Os4HgSb12 (Im-3, No. 204) was studied in DFT (r2SCAN), where its ρ_calc equals 9.66 g/cc, its energy above the lowest-energy combination of other phases equals 72 meV per atom, its energy of cohesion equals 3.67 eV per atom and its DOS(E_F) equals 1.02 per eV per atom.

Within r²SCAN+U, Ni4GeO6 (P-3m1) is found to have a ρ_calc of 6.23 g/cc and an energy above the lowest-energy combination of other phases of 1 meV per atom.

Within DFT (r2SCAN), BaNbSbO6 (P312, No. 149) is found to have a ρ_calc of 5.23 g/cc, an energy above the lowest-energy combination of other phases of 47 meV per atom and an energy of cohesion of 5.67 eV per atom.

Within DFT (r2SCAN), Rh2Ag3Zn3 (Pmma) is found to have a ρ_calc of 10.11 g/cc, an energy above the lowest-energy combination of other phases of 50 meV per atom, an energy of cohesion of 3.20 eV per atom and a DOS(E_F) of 0.34 per eV per atom.

PbGaF7 (Imma, No. 74) was studied in SCAN, where its ρ_calc equals 4.81 g/cc.

Within DFT (r2SCAN), TiP2 (C2/m, No. 12) is found to have a ρ_calc of 3.93 g/cc, an energy of cohesion of 4.52 eV per atom and a DOS(E_F) of 0.483 per eV per atom. Experimentally, TiP2 (phase not stated) has a density of 4.272 g/cm³ (X-ray).

Within DFT (r2SCAN), NaPd2 (P63/mmc, No. 194) is found to have a ρ_calc of 7.34 g/cc, an energy of cohesion of 3.24 eV per atom and a DOS(E_F) of 0.758 per eV per atom.

CsRbInAlSe4 (P4/nbm) was studied in r²SCAN+rVV10, where its ρ_calc equals 4.67 g/cc, its energy above the lowest-energy combination of other phases equals 40 meV per atom and its energy of cohesion equals 3.57 eV per atom.

Within r²SCAN+rVV10, (H3O)CdCl2F (P-3m1, No. 164) is found to have a ρ_calc of 3.30 g/cc, an energy above the lowest-energy combination of other phases of 13 meV per atom and an energy of cohesion of 3.21 eV per atom.

Within DFT (r2SCAN), ScHf2TaCo4Sb4 (P-42m, No. 111) is found to have a ρ_calc of 10.03 g/cc, an energy above the lowest-energy combination of other phases of 3 meV per atom and an energy of cohesion of 5.12 eV per atom.

LaIrGa2 (Cmcm, No. 63) was studied in DFT (r2SCAN), where its ρ_calc equals 9.58 g/cc, its energy of cohesion equals 4.97 eV per atom and its DOS(E_F) equals 0.714 per eV per atom.

Within DFT (r2SCAN), Hf2Ti6N8Te (I4/mmm) is found to have a ρ_calc of 7.48 g/cc, an energy above the lowest-energy combination of other phases of 52 meV per atom, an energy of cohesion of 6.60 eV per atom and a DOS(E_F) of 0.37 per eV per atom.

Within r²SCAN+rVV10, LaAlN2 (P4/nmm) is found to have a ρ_calc of 6.13 g/cc, an energy above the lowest-energy combination of other phases of 97 meV per atom and an energy of cohesion of 5.95 eV per atom.

LuZr2N (P-3m1, No. 164) was studied in DFT (r2SCAN), where its ρ_calc equals 8.13 g/cc, its energy of cohesion equals 6.10 eV per atom and its DOS(E_F) equals 0.411 per eV per atom.

Nb3CN4 (P42/n, No. 86) was studied in DFT (r2SCAN), where its ρ_calc equals 5.38 g/cc, its energy above the lowest-energy combination of other phases equals 581 meV per atom, its energy of cohesion equals 6.24 eV per atom and its DOS(E_F) equals 0.22 per eV per atom.

ZnS (Pa-3, No. 205) was studied in r²SCAN+rVV10, where its ρ_calc equals 4.52 g/cc, its energy above the lowest-energy combination of other phases equals 138 meV per atom and its energy of cohesion equals 3.22 eV per atom. Measurements on ZnS (phase not stated) find a density of 4.1 g/cm³ (Ag-activated, small amount). Measurements on ZnS (zinc blende, F-43m) find a cohesive energy of 609 kJ/mol, or 3.16 eV per atom.

Within DFT (r2SCAN), Pt4Bi3Sb5 (Pm, No. 6) is found to have a ρ_calc of 11.18 g/cc, an energy above the lowest-energy combination of other phases of 15 meV per atom, an energy of cohesion of 3.94 eV per atom and a DOS(E_F) of 0.30 per eV per atom.

Zn2VO3(AsO4) (P-3) (no spin) was studied in r²SCAN+rVV10, where its ρ_calc equals 4.86 g/cc and its energy of cohesion equals 4.68 eV per atom.

Mg2InPN4 (I-42m, No. 121) was studied in r²SCAN+rVV10, where its ρ_calc equals 4.41 g/cc, its energy above the lowest-energy combination of other phases equals 46 meV per atom and its energy of cohesion equals 4.50 eV per atom.

Within r²SCAN+rVV10, GaTeBr (Pnnm, No. 58) is found to have a ρ_calc of 4.98 g/cc, an energy above the lowest-energy combination of other phases of -48 meV per atom and an energy of cohesion of 3.01 eV per atom. Experiment gives GaTeBr (phase not stated) a density of 4.83 g/cm³.

Nb29Se6S4 (C2/m, No. 12) was studied in DFT (r2SCAN), where its ρ_calc equals 7.41 g/cc, its energy above the lowest-energy combination of other phases equals 22 meV per atom, its energy of cohesion equals 5.99 eV per atom and its DOS(E_F) equals 0.60 per eV per atom.

Within DFT (r2SCAN), ScAu3 (I4/mmm) is found to have a ρ_calc of 14.70 g/cc, an energy above the lowest-energy combination of other phases of 50 meV per atom, an energy of cohesion of 4.22 eV per atom and a DOS(E_F) of 0.40 per eV per atom.

Na2Sr4Zn5Si5 (R3m, No. 160) was studied in r²SCAN+rVV10, where its ρ_calc equals 3.93 g/cc, its energy of cohesion equals 3.07 eV per atom and its DOS(E_F) equals 0.188 per eV per atom.

Within r²SCAN+rVV10, RbPt3In5Ga (Pmmn, No. 59) is found to have a ρ_calc of 8.99 g/cc, an energy above the lowest-energy combination of other phases of 59 meV per atom, an energy of cohesion of 4.02 eV per atom and a DOS(E_F) of 0.37 per eV per atom.

TiW4C5 (R-3m, No. 166) was studied in DFT (r2SCAN), where its ρ_calc equals 13.60 g/cc, its energy above the lowest-energy combination of other phases equals 4 meV per atom, its energy of cohesion equals 7.81 eV per atom and its DOS(E_F) equals 0.11 per eV per atom.

Mg6NbSb2N9 (C2/m, No. 12) was studied in r²SCAN+rVV10, where its ρ_calc equals 5.32 g/cc, its energy above the lowest-energy combination of other phases equals 22 meV per atom and its energy of cohesion equals 4.50 eV per atom.

Within DFT (r2SCAN), ordered Hf0.75Ti0.25C (R-3m, No. 166) is found to have a ρ_calc of 10.99 g/cc, an energy above the lowest-energy combination of other phases of 34 meV per atom, an energy of cohesion of 7.80 eV per atom and a DOS(E_F) of 0.12 per eV per atom.

Within DFT (r2SCAN), Ba5PtAuAl18 (Cm, No. 8) is found to have a ρ_calc of 4.49 g/cc, an energy above the lowest-energy combination of other phases of 18 meV per atom, an energy of cohesion of 3.76 eV per atom and a DOS(E_F) of 0.34 per eV per atom.

BaTa2O6 (Fm-3m) was studied in DFT (r2SCAN), where its ρ_calc equals 7.79 g/cc, its energy above the lowest-energy combination of other phases equals 76 meV per atom and its energy of cohesion equals 7.10 eV per atom. When BaTa2O6 (hexagonal, P6/mmm) is measured, the density is 7.65 g/cm³ (experimental density).

Ba2NiPd2PtTl2In2 (Pm, No. 6) was studied in DFT (r2SCAN), where its ρ_calc equals 9.29 g/cc, its energy above the lowest-energy combination of other phases equals 70 meV per atom, its energy of cohesion equals 3.67 eV per atom and its DOS(E_F) equals 0.64 per eV per atom.

Within DFT (r2SCAN), W2MoAu2Si5 (Pmmn, No. 59) is found to have a ρ_calc of 11.48 g/cc, an energy above the lowest-energy combination of other phases of 22 meV per atom, an energy of cohesion of 5.44 eV per atom and a DOS(E_F) of 0.16 per eV per atom.

Within r²SCAN+rVV10, NaBiS2 (Fd-3m, No. 227) is found to have a ρ_calc of 5.26 g/cc, an energy above the lowest-energy combination of other phases of -96 meV per atom and an energy of cohesion of 3.34 eV per atom.